First-principles data

- TaN [P-62m], Sn on Ta's site, the lowest of the inequivalent sites: RPBE on r²SCAN geometries (remark: not checked against measurements; may not be converged with the cell's size) dissolution energy of Sn with elemental bulk Sn and Ta as reference states 3.87 eV
- amorphous In-Ga-Zn oxide (In:Ga:Zn = 1:2:1), O atom (neighbours In at 2.10 Å (which has 5 O), In at 2.14 Å (6 O), In at 2.19 Å (6 O), In at 2.23 Å (6 O)), defect-free, quenched sample 5, 1 eV broadening, energy scale calibrated to ZnO's measured peak: LAK with a full core hole on r²SCAN geometries (remark: not checked against measurements; a learned potential made the glass) O K-edge absorption cross section at the 1st of 3 peaks 1.30 Mb, O K-edge absorption cross section at the 2nd of 3 peaks 0.55 Mb, O K-edge XANES peak cross-section (peak 3 of 3) 0.77 Mb